Crystal & Method & G_VRH [GPa] & Young's modulus (Voigt–Reuss–Hill average) [GPa] & c11 [GPa] & c12 [GPa] & c44 [GPa] \\
\hline
cubic cesium hexabromostannate & GGA-PBE & 5.08 & 13.00 & 14.61 & 7.41 & 6.40 \\